When a Mg<sub>Ga</sub> center in BaGa<sub>2</sub>Ge<sub>2</sub>O<sub>8</sub> (space group P2<sub>1</sub>/c) (Wyck. 4e, frac. coords [0.43, 0.08, 0.73]) is calculated with r²SCAN with HSE06 band edges (remark: further charges may be stable), the emission FWHM at room temperature for electron capture in charge state 0 is 0.72 eV.